| Formula | Space group | Functional | Remark | Result |
|---|---|---|---|---|
| ZrGa2Al | P4/mmm, no. 123 | r2SCAN | doubtful | mean Fermi speed 7.346 10⁵ m/s |
| BiTeO | I4/mmm, no. 139 | HSE06 | doubtful: it includes the strain energy of another functional's geometry | formation enthalpy -0.6 eV atom⁻¹ |
| CoMnO3 | R-3 | r2SCAN | - | cell volume per atom 9 Å³/atom |
| TiNiCu2 | P4/nmm, no. 129 | LDA (VWN) | - | electronic density of states near the Fermi level (within about 0.2 eV) 0.514 states/eV per atom |
| Tl3SCl | C2/m | PBEsol | doubtful: it includes the strain energy of another functional's geometry | formation enthalpy -0.5 eV atom⁻¹ |
| SrCaSn2O6 | Amm2, no. 38 | PBEsol+D3(BJ) | - | alloy formation enthalpy from the Cmcm parent compounds CaSnO3 and SrSnO3 5.152 meV per atom |
| Sn2Pb2S3Se | Cm, no. 8 | B3PW91 | doubtful: it includes the strain energy of another functional's geometry | alloy formation enthalpy from the C2/m parent compounds Pb4S3Se and Sn4S3Se 9.399 meV per atom |
| Zr4CO3 | P2/m, no. 10 | r2SCAN | - | formation enthalpy -2.3 eV atom⁻¹ |
| SrZn4 | I4/mmm, no. 139 | PBEsol | - | lowest zone-center optical phonon frequency (negative if imaginary) 78.88 cm^-1 |
| Al2In2SnO8 | C2/m, no. 12 | r2SCAN | - | cell volume per atom 13 Å³/atom |
| SnSi5 | Cmc21, no. 36 | PET-OMAD-S (machine-learned potential) | - | G_Hill 36.77 GPa; VRH Young's modulus 93.18 GPa; isotropic Poisson ratio (VRH) 0.267; Vickers hardness predicted by an empirical model 5.552 GPa; v_L (polycrystal) 6.163 km s⁻¹; polycrystalline shear wave velocity 3.474 km s⁻¹ |
| Be2Pb5S4Se3 | R3m, no. 160 | LDA | doubtful: it includes the strain energy of another functional's geometry | formation enthalpy -0.4 eV atom⁻¹ |